Within r2SCAN, Mn1 S1 (space group Pbcm) is found to have a magnetic moment of 0.0 μB per atom.

Within r2SCAN0, F3 Mg1 Na1 (space group Pnma) is found to have a calculated least direct gap of 10.89 eV, a density of 3.18 g/cm³ and an energy above competing phases of -24 meV/atom. Measurements on it find a density of 3.06 g/cm³ (neighborite, calculated from lattice constants, X-ray cell).

B20 PdGa was studied in r2SCAN, where its magnetic moment equals 0.0 μB per atom.

Within r2SCAN, Co2 K1 Sb2 (space group I4/mmm) is found to have a density of 5.96 g/cm³ and a cohesive energy of 3.10 eV/atom.

Within r2SCAN, Rb2Ba(O2)2 (space group Ibam) is found to have an electronic permittivity by r2SCAN of 2.80.

Bi4 O12 Ra3 (space group Im-3m) was studied in r2SCAN, where its formation energy equals -1.7 eV per atom.

α-MnSO4 was studied in r2SCAN+U, where its calculated least direct gap equals 5.27 eV.

Within r2SCAN, O7 P2 Zr1 (space group Pnnm) is found to have a calculated least direct gap of 4.90 eV.

Within r2SCAN, Li1 Mn1 Te2 (space group Cm) is found to have a magnetic moment of 0.0 μB per atom.

Ba2CuIrO6 (space group I4/mmm) was studied in r2SCAN, where its density equals 7.84 g/cm³, its cohesive energy equals 5.01 eV/atom and its states at Fermi level equals 0.12 per eV per atom.

orthorhombic CrN (space group Pmmn) was studied in PBE, where its magnetic moment equals 0.0 μB per atom.

Cl4 S1 W1 (space group I4) was studied in PBE, where its formation energy equals -0.9 eV per atom.

As3 Co3 Cu2 La1 (space group Cmcm) (spin-restricted) was studied in r2SCAN, where its volume equals 15 Å³ per atom.

LiNiFeCl6 (space group Pnn2) (transition: Néel) was studied in r2SCAN+U fit to orders, where its Curie-Weiss temperature by the fit to orders equals -155 K, its magnon bandwidth by the fit to orders equals 52 meV and its magnon speed by the fit to orders equals 5.7 km/s.

Within r2SCAN, Y2NiAl4Si2 (space group I4/mmm) is found to have a density of 4.13 g/cm³, an energy above competing phases of -20 meV/atom, a cohesive energy of 4.72 eV/atom and a states at Fermi level of 0.33 per eV per atom.

Within r2SCAN+U+rVV10, Br9 Tl3 V2 (space group P63/mmc) is found to have a volume of 30 Å³ per atom.

Within r2SCAN, Cl4 Co1 Cs5 F4 (space group P4/mmm) is found to have a largest atomic moment of 2.98 μB, a magnetisation of 0.00 T and a lead of parallel spins over the best other order of -142 meV per magnetic atom.

KTi3Cl6 (space group P-31m) was studied in r2SCANh, where its calculated band gap equals 0.7 eV.

F3 Li1 Ti1 (space group Fddd) was studied in r2SCAN+U, where its largest atomic moment equals 1.37 μB, its magnetisation equals 0.00 T and its lead of parallel spins over the best other order equals -56 meV per magnetic atom.

Within r2SCAN+U, Be1 Cr1 F6 (space group C2) is found to have a magnetic moment of 0.2 μB per atom.

Within HSE06, Ba1 Hg1 Te2 (space group I4/mcm) is found to have a volume of 34 Å³ per atom.

Within r2SCAN, Pt5 Sn1 Th1 (space group R-3m) is found to have a formation energy of -0.8 eV per atom.

Within r2SCAN+U+rVV10, Mn1 Na1 O4 Sn1 (space group Pnma) is found to have a magnetic moment of 0.0 μB per atom.

Within r2SCAN+rVV10, cubic CsPbCl3 (space group Pm-3m) is found to have a density of 4.16 g/cm³, an energy above competing phases of 27 meV/atom and a cohesive energy of 3.37 eV/atom. When it is measured, the density is 4.168 g/cm³ (cubic perovskite, 323 K, X-ray).